SiO₂-covered Si(110) capped with HfO₂, Si dangling bond (backed by three Si, a centre of the Pb family) near the interface, 0.9 Å into the Si from interface 1, the upper (110) face of Si against SiO2, total charge 0, reaction: Si• + H2 → Si-H + H by RPBE (remark: one path at one site in one model; the released atom ends up bonded, not free; the same calculation in HSE06 missed its lab check) -> Ea (forward) 1.45 eV, energy of the transition state relative to the final state 1.10 eV, EFS − EIS 0.35 eV
Rh(111) with 1.0 Cl per nm² on its terrace, etch step *RhCl2 + *Cl → RhCl3(g) (the Rh is an adatom, and takes Cl from the terrace), 0.99 nm² cell by rev-vdW-DF2//r²SCAN+rVV10 (remark: not checked against measurements; its electronic state is in doubt; r2SCAN+rVV10's magnetism here may be an artefact; the open-shell product is less sure) -> overall reaction energy to the desorbed products 5.16 eV, product desorption energy 4.84 eV, E_des (from the most stable adsorbed form found) 4.90 eV
amorphous InGaZnO4 of low density (4.75 g/cm³), O atom (bonded to 1 In and 2 Ga; 3.40 Å from the defect) at an O vacancy (charge +2; the missing O was bonded to 2 Ga and 1 Zn; nearest metals Ga at 2.5 Å, Ga at 2.9 Å, Zn at 3.0 Å, Ga at 3.6 Å and In at 3.8 Å) by HSE06 on r²SCAN geometries (remark: such values missed their lab check; a learned potential made the glass) -> nuclear quadrupole coupling constant C_Q of ¹⁷O 4.49 MHz
hydroxylated monoclinic ZrO2(-111), with 4.5 bridging OH per nm², reaction OH* + AcOH → OAc* + H2O (AcOH = acetic acid), 1.33 nm² cell, gas at 10 Pa by transition-state theory on ωB97M-V//r²SCAN+rVV10 (remark: not checked against measurements; an upper limit; the product isn't quite the equation's) -> Arrhenius desorption energy E_des of the gaseous product, T = 250 °C 0.41 eV, base-10 logarithm of the product desorption rate constant in s⁻¹ at 250 °C 12.6
gas-phase reaction GeCl3(dmp) → GeCl3 + dmp, dmp: 3-dimethylaminopropyl by a collision-limit estimate on PBE0-D3(BJ) (remark: not checked against measurements) -> maximum possible log10 k∞ at 200 °C, k∞ in s⁻¹ -14.1, maximum possible log10 k∞ at 300 °C, k∞ in s⁻¹ -7.9, maximum possible log10 k∞ at 400 °C, k∞ in s⁻¹ -3.6
interstitial H in amorphous In-Ga-Zn oxide (In:Ga:Zn = 1:3:2), 168-atom sample no. 5 by DD-PBE0 + transition-state theory with r²SCAN prefactors (remark: a learned potential made the glass; the activation energy is too high, to judge by measurements; the highest saddle's energy is only estimated) -> diffusion activation energy of the defect (charge state +1, 100–400 °C) 1.46 eV, log10 of the diffusion prefactor in cm²/s (charge +1, 100 to 400 °C) -1.2
MnP-type NiSi in Pnma, Cu on Ni's site by RPBE (remark: not checked against measurements) -> defect relaxation volume 2.6 Å³, biaxial strain coefficient of the formation energy, (001) plane, tensile strain positive -49 meV/%, strain derivative of the defect formation energy under uniaxial tension along [100] -2 meV/%
unsupported 6-cation-layer (001) slab cleaved from ferroelectric o-HfO₂ (Pca21), polar axis c, with 1 × (OH⁻ added on the positive face and H⁺ added on the negative face) per 26 Å² cell by LDA on r²SCAN+rVV10 geometries (remark: not checked against measurements) -> specific surface energy (mean of both faces, relative to the crystal and free H2O at 0 K) 1.37 J m-2, E − E_ref (ref.: bulk monoclinic P21/c with isolated H₂O at 0 K) 421.1 meV per cation, E_rel of the parent crystal (reference: bulk monoclinic P21/c) 48.6 meV per cation
reaction SnCl(OH)(g) + e⁻ → SnCl⁻(g) + OH(g) by r²SCAN-D4//ωB97X-D3(BJ) (remark: not checked against measurements) -> 0 K thermochemical threshold energy 2.51 eV
4H-SiC, W_Si center, on the quasi-cubic site of Si, net spin 1 μB at charge +1 and 2 μB at charge 0 by DD-r²SCAN -> (+/0) CTL above the VBM 1.75 eV, (+/0) CTL below the CBM 1.75 eV [experimental value: SiC (4H, P63mc): defect level below the conduction band = 1.45 eV (for W, deep donor (+/0), approximate optical photoionization threshold, photo-induced absorption threshold)]
Be-Sn co-doped wurtzite AlN with 4.17% Be and 4.17% Sn on the cation sites, stress-free, one quasi-random Al44Be2Sn2N48 cell by HSE06 (remark: not checked against measurements) -> lattice parameter a 3.110 Å, c-axis lattice parameter 4.979 Å
elementary step SiCl₃N(C(CH₃)(NCH₃))(CH₃)* → SiCl₃* + Me-amd* on CoSi(100) with mixed Co/Si termination, Me-amd: N,N'-dimethylacetamidinate by harmonic transition-state theory on rev-vdW-DF2 (remark: this method missed its lab check on barriers; a lower, chelated state may have been missed; DFT didn't follow the whole path) -> decadic logarithm of the forward rate coefficient in s⁻¹ at 200 °C 10.1, decadic logarithm of the forward rate coefficient in s⁻¹ at 300 °C 10.4, decadic logarithm of the forward rate coefficient in s⁻¹ at 400 °C 10.7
an isolated pair of neutral Rh and Os atoms, lowest electronic state found, relative to the separate atoms by scalar-relativistic LDA (remark: not checked against measurements; lacks spin-orbit coupling, which matters here) -> interatomic potential at 1.8 Å -2.766 eV, interatomic potential at 2 Å -5.180 eV, interatomic potential at 2.2 Å -5.679 eV
Cl impurity at the Σ5 (210)[001] symmetric tilt grain boundary in face-centered cubic Cu, one solute atom per 0.86 nm² by r2SCAN (remark: not checked against measurements) -> FS segregation energy with the solute staying at the site exposed by cleavage, substitutional site in bulk Cu as zero (negative = bound) -4.12 eV
the reaction Si2* → 2 Si* on Si-terminated IrSi(011) (axes b < a < c) by rev-vdW-DF2 (remark: not checked against measurements) -> reaction energy with each species adsorbed separately -0.25 eV
gaseous InCl2(OH)⁺, doublet, cation of: dichloro(hydroxo)indium by ωB97X-D3(BJ) -> distance between the central In atom and a coordinating Cl atom 2.216 Å, distance between the indium and oxygen atoms 2.327 Å, θ(Cl–In–Cl) 164 °, Cl-In-O bond angle 98 °
corundum (Al₂O₃), Ir_Al center, net spin 2 μB at charge -2 and 1 μB at charge -3 by HSE06 (remark: one charge is never the lowest (negative U); the spin is unsure; such values missed their lab check) -> reorganization energy in charge state -2, from the optimized geometry of charge state -3 2.50 eV
gaseous Ru(C4H6)(CO)3, C4H6: butadiene by PBE0-D3(BJ) -> molecular dipole moment 2.21 D, energy of the highest occupied molecular orbital -6.74 eV, computed ΔE_HOMO-LUMO 5.92 eV, ZPE 300.1 kJ mol⁻¹, absolute entropy at 298 K (standard state) 438 J/(mol K), ω of the strongest IR band (harmonic) 2103 cm⁻¹
amorphous In-Ga-Zn oxide (In:Ga:Zn = 2:1:2), O atom (bonded to 2 In and 1 Ga at 1.86 to 2.12 Å), defect-free, quenched sample 2 by r2SCAN (remark: such values missed their lab check; a learned potential made the glass) -> nuclear quadrupole coupling constant C_Q of ¹⁷O 4.45 MHz, electric field gradient asymmetry parameter 0.58
a-InGaZnO (In:Ga:Zn = 1:2:1), metal atom (of those within 4 Å) whose 1s level changes most at an O vacancy (charge +2) by r²SCAN ΔSCF (remark: not checked against measurements; a learned potential made the glass; without the cell's charged background, about 0.2 eV higher per unit of positive charge; some sites include a lasting rearrangement of the glass) -> Zn 2p binding energy minus its mean value in the defect-free film (averaged over 5 Zn sites) 0.50 eV, ΔEB(Zn 2p) relative to the Zn average in the defect-free film (minimum of 5 Zn sites) -0.25 eV, Zn 2p binding energy minus its mean over Zn atoms in the defect-free film, highest of 5 sites where the atom in question is Zn 0.91 eV
the reaction Ta((CH3)3CN)(N(CH3)2)3(g) + 2 SiH4(g) → TaSi2(s) + CH3C(CH2)CH3(g) + 2 CH3NCH2(g) + 2 HCN(g) + 15/2 H2(g) by ωB97M-V with measured sublimation enthalpies and rev-vdW-DF2's formation energy of the solid (remark: this method missed its lab check) -> reaction enthalpy at 298 K 5.07 eV
bare Mo(110), reaction [C5H7O2]* + Mo(NtBu)2(NMe2)2 → NMe2* + [C5H7O2]Mo(NtBu)2(NMe2)* (Mo(NtBu)2(NMe2)2 = bis(tert-butylimido)bis(dimethylamido)molybdenum) at a full inhibitor layer of acetylacetone (enol) (bound by Hacac → C5H7O2* + ½ H2; 3.3 per nm²), less one molecule per cell,, 1.54 nm² cell by rev-vdW-DF2//r²SCAN+rVV10 (remark: not checked against measurements; from a constrained structure, not a true saddle) -> TS energy relative to separated reactants 1.44 eV, transition-state energy relative to the adsorbed state 2.22 eV
clean ruthenium (0001) surface, ordered monolayer of the alcohol C12H26O (R-OH → RO* + ½ H2, R = dodecyl) by BEEF-vdW on rev-vdW-DF2 geometries (remark: this kind of calculation missed its lab check) -> grafting density σ with minimum energy per molecule (σ = 3.97, 4.54 or 5.29) 5.29 molecules/nm²
orthorhombic Y₃ReB₇ in Cmcm, r2SCAN structure, axes a < c < b by LAK -> Sharvin conductance per unit area through the (001) plane 0.169 ×10¹⁵ S/m², Sharvin conductance per unit area through the (100) plane 0.257 ×10¹⁵ S/m², Sharvin conductance per unit area through the (010) plane 0.169 ×10¹⁵ S/m², Sharvin conductance per unit area through the (110) plane 0.254 ×10¹⁵ S/m², Sharvin conductance per unit area through the (101) plane 0.250 ×10¹⁵ S/m², Sharvin conductance per unit area through the (011) plane 0.170 ×10¹⁵ S/m²